Calculated properties

Sb2AsS2, neutral S-on-Sb antisite (3-fold site) in a sheet, 30-atom cell / HSE06 / electron work function 5.0 eV
Ru2PtAg(11-20) surface (space group R3m), d_slab = 4.1 Å / PBEsol / surface energy 2.5 J m-2
Ca3Al4Sn2 (space group P31m), substitutional magnesium on the tin site, 1/6 substitution / r²SCAN / lattice parameter a 7.325 Å / lattice parameter c 4.627 Å / doped-site bond distance d_avg, averaged over the 9 nearest neighbours 3.112 Å / volumetric strain based on volume per atom 0.476 %
TiSiNbGe3 (space group C2), (100) surface, 6.4 Å film / r2SCAN+SOC (remark: doubtful: it includes the strain energy of another functional's geometry) / surface energy 1.7 J m-2
ZrIBr2 (space group Cmcm), Se substituting for Br, 1 in 16 / r2SCAN+D3(BJ) / lattice parameter a 11.79 Å / b 7.232 Å / lattice parameter c 6.356 Å / doped-site bond distance d_avg, averaged over the 2 nearest neighbours 2.561 Å / volumetric strain based on volume per atom 0.187 %
Mg2Zn5S7 (space group R3m), substitutional cadmium on the zinc site (site 5 of 5), 1/15 substitution / PBEsol / ΔE_sub 0.4 eV
Cd3Hg2S3Se2(100) surface (space group C2), d_slab = 9.4 Å / HSEsol / E_vac − E_CBM 4.5 eV
ReSi5N8 (space group P1), dopants far apart / r2SCAN+rVV10 / theoretical energy gap between occupied and unoccupied states 0.427 eV
VRh8, (100) slab, thickness ≈ 8 Å, indexed as {110} in the underlying cubic cell, Ir substituted for the outermost Rh / HSE06 / theoretical E_gap 0.0 eV
Bi2S3O12 (space group C2/c), substitutional silver on the bismuth site, 1/4 substitution / HSE06 / lattice parameter a 17.78 Å / b 6.723 Å / lattice parameter c 8.971 Å / doped-site bond distance d_avg, averaged over the 9 nearest neighbours 2.578 Å / volumetric strain based on volume per atom 0.234 %
MgSc2Pd4Sn (space group R-3m), (11-20) surface, 4.6 Å film / WC (remark: doubtful) / density of states within about 0.2 eV of the Fermi energy 0.502 states/eV per atom
Nb2NiGe2(100) surface (space group C2/m), d_slab = 4.3 Å / HSE12s (remark: doubtful) / density of states within about 0.2 eV of the Fermi energy 0.460 states/eV per atom
manganese titanate(100) surface (space group Pnma), d_slab = 10.6 Å / PBEsol (remark: not the ground state) / magnetic moment 1.0 Bohr magnetons per atom
Rb8Pt2AsP3 (space group Cm) / MACE-MPA-0 (machine-learned potential) / volume per atom 40 Å^3/atom
Mg12Ag2AlGa (space group Cmmm) / r²SCAN (remark: doubtful: it includes the strain energy of another functional's geometry) / mixing enthalpy with respect to I4/mmm Mg6AgAl and I4/mmm Mg6AgGa 2.133 meV/atom
NaRuF6 (space group R-3), substitutional iron on the ruthenium site, 1/4 substitution / PBEsol+SOC (remark: doubtful) / total spin moment per cell 5.97 μ_B / maximum local spin moment 2.269 μ_B / magnitude of the largest atomic orbital magnetic moment 0.041 μ_B
Mo2OsTe4 (space group P-1) / PBEsol+U / theoretical E_gap 0.4 eV
InGa4As2Sb3(100) surface (space group I-4m2), d_slab = 8.5 Å / r²SCAN / ionization energy 4.7 eV
Ti2CoNiSi2 (space group Pmc21) / r²SCAN / mean Ni–neighbor distance (4 nearest neighbors) 2.314 Å
Pt2Cu13(001) surface (space group P-1), d_slab = 10.9 Å / SG4 / electron work function 4.6 eV
Fe3RuZn12 (space group Amm2) / HSE12s (remark: not the ground state) / density of states within about 0.4 eV of the Fermi energy 0.244 states/eV per atom / spin polarisation near the Fermi level 1.54 % / maximum local spin moment 3.053 μ_B
SrY4In5(110) surface (space group P4/mmm), d_slab = 10.6 Å / MACE-MPA-0 (machine-learned potential) / surface energy 0.8 J m-2
bromine monochloride (space group Cmcm) / vdW-DF / direction-averaged hole mass mh (harmonic mean) 2.074 m_0 / Hill-averaged shear modulus GH 4.04 GPa / aggregate Young's modulus Y (VRH) 10.45 GPa / Poisson's ratio (Voigt–Reuss–Hill average) 0.292
BaBi3(111) surface (space group Pm-3m), d_slab = 8.8 Å / TASK / electron work function 3.0 eV